DFT results

rev-vdW-DF2 gives monoclinic Ti₂PdNiSi₄ (space group Pm) (under uniaxial strain of -1.2% in the [010] direction) a computed band gap of 0.00 eV. PBEsol+DMFT predicts that orthorhombic Ta₂Nb₃Au (space group Cmmm) has a max. long-lived d moment (PM state) of 0.150 μ_B, a maximum short-time (τ = 0) d-shell moment of 1.760 μ_B and a QP mass enhancement of 1.079.